Calculated properties

Within HSE06, rhombohedral BaPdCdGa (R3m) is found to have an elastic Debye temperature of 183.1 K.
Within r²SCAN, orthorhombic Mg2PtO4 (Pbam) is found to have a lowest optical phonon at the zone centre (negative if imaginary) of 88.65 cm⁻¹.
Within r²SCAN, tetragonal ordered Mg0.5Cd0.5SnSb2 (I-4) (remark: without LO-TO splitting) is found to have a highest zone-center phonon frequency of 256 cm-1.
tetragonal Cu2ZnI4 (P-42m) was studied in PET-OMat-S (machine-learned potential), where its volume equals 31.9 Å³/atom.
rhombohedral VRuCoSi3 (R3m) (at 12 GPa) was studied in SevenNet-l3i5 (machine-learned potential) (remark: without LO-TO splitting), where its highest zone-center phonon frequency equals 374 cm-1.
Hf3Ru6In2Ga (Immm) was studied in r²SCAN, where its formation energy equals -0.53 eV/atom.
tetragonal Sc6Co4NiPd (I4/mmm) was studied in PET-OMat-S (machine-learned potential), where its transverse speed of sound in a polycrystal equals 2.748 km/s and its elastic Debye temperature equals 364.6 K.
Within LDA, monoclinic Sc3Tl2InSe6 (C2/m) is found to have a calculated smallest direct gap of 0.811 eV.
tetragonal PtAgCu (I4mm) (on the lattice of AuAgCu) was studied in HISS+SOC, where its calculated band gap equals 0.00 eV.
Within MS-PBEl, tetragonal PdInAgCu (P4mm) (on the lattice of PdAuAgCu) (remark: doubtful) is found to have a mean Fermi velocity of 7.148 10⁵ m/s.
trigonal InGa2Al3Sb6 (P3m1) (at 1 GPa) was studied in HSE06, where its calculated band gap equals 0.84 eV.
LuIr (P63/mmc) (-2.4% uniaxial strain along [0001]) was studied in r²SCAN (remark: doubtful), where its energy relative to the unstrained cell equals 2.996 meV/atom.
Within PBEsol, rhombohedral NaLuS2 (R-3m) is found to have a calculated band gap of 2.08 eV.
Within HSE06+D3(BJ), monoclinic PdSiS4 (C2/m) is found to have a calculated band gap of 1.22 eV.
rhombohedral CsNa2Sb (R3m) was studied in r²SCAN, where its hole mass (harmonic mean over directions) equals 0.564 m_e.
tetragonal ordered Ge0.2Sn0.8Se0.2Te0.8 (I4mm) was studied in HISS, where its mean electron effective mass equals 0.18 m_e.
rhombohedral LiIrBiAsO6 (R3) was studied in HSE06, where its volume equals 12.3 Å³/atom.
orthorhombic Y2Ru2Zn (Immm) was studied in r²SCAN, where its formation energy equals -0.37 eV/atom.
Within PET-OMat-S (machine-learned potential), trigonal NaIrSe2 (P-3m1) is found to have a lowest optical phonon at the zone centre (negative if imaginary) of 108.0 cm⁻¹, a mean lattice thermal conductivity at 300 K of 8.059 W/(m K), a lattice thermal conductivity across the c axis at 300 K of 11.44 W/(m K), a lattice thermal conductivity along the c axis at 300 K of 1.295 W/(m K) and a mean lattice thermal conductivity at 300 K with a single isotope of each element of 8.177 W/(m K).
hexagonal ordered Hf0.5Ti0.5As0.5P0.5 (P63mc) was studied in PET-OMat-S (machine-learned potential), where its lowest optical phonon at the zone centre (negative if imaginary) equals 83.13 cm⁻¹.
rhombohedral CaGeTe2 (R-3m) was studied in HSE06, where its calculated band gap equals 2.09 eV.
Within HISS, TiNbSn2As2 (P4mm) (remark: without LO-TO splitting) is found to have a highest zone-center phonon frequency of 303 cm-1.
trigonal CaMg2Sb2 (P-3m1) (at 8 GPa) was studied in GLLB-SC, where its calculated smallest direct gap equals 2.267 eV.
Within LDA, trigonal ordered Ge0.5Sn2.5C (P3m1) is found to have a volume of 21.4 Å³/atom.
hexagonal ScInO2 (P63/mmc) was studied in HSE06, where its lowest optical phonon at the zone centre (negative if imaginary) equals -91.16 cm⁻¹.
Within PBEsol, La3Sb2Se (P-3m1) is found to have an elastic constant C33 of 86.32 GPa, an elastic constant C44 of 54.03 GPa, a Drude plasma energy (mean over directions) of 3.066 eV, a Drude plasma energy (in the basal plane) of 3.252 eV, a Drude plasma energy (along c) of 2.653 eV and a resistivity times mean free path, ρλ (mean over directions) of 29.38 10⁻¹⁶ Ω m².
Within r2SCAN50+SOC, monoclinic Ba2SrIn2AsP3 (Cm) is found to have a calculated smallest direct gap of 3.015 eV.
monoclinic I3BrCl4 (Pm) was studied in r2SCAN+D3(BJ) (remark: doubtful), where its mean electron effective mass equals 1.81 m_e.
monoclinic CdAu2Sn (Pm) was studied in SevenNet-l3i5 (machine-learned potential) (remark: doubtful: it relaxed to a cell whose proportions differ from the given one's by over 8%), where its formation energy equals -0.17 eV/atom.
tetragonal WTaMoRu (P4mm) (on the lattice of TiTaMoRu) was studied in PBEsol, where its resistivity from phonons at 300 K (in the basal plane) equals 45.18 μΩ cm, its resistivity from phonons at 300 K (along c) equals 56.50 μΩ cm, its electron-phonon coupling constant λ equals 0.977 and its electrons' mean free path at 300 K equals 3.730 nm.
Within SevenNet-l3i5 (machine-learned potential), CuAl2-type Ta2Ni (+2% biaxial strain in the (100) plane, other dimensions held) is found to have an energy relative to the unstrained cell of 16.28 meV/atom and a mean in-plane stress, positive in tension of 7.903 GPa.
Experimentally, unstrained BaO2 (I4/mmm) has a refractive index of 1.85 (at 589 nm, greatest principal value). BaO2 (Cmcm) (-3.6% uniaxial strain along [010], other dimensions held) was studied in PBEsol, where its lowest optical phonon at the zone centre (negative if imaginary) equals 91.93 cm⁻¹, its mean electronic relative permittivity equals 3.268 and its long-wavelength refractive index (mean over directions) equals 1.808.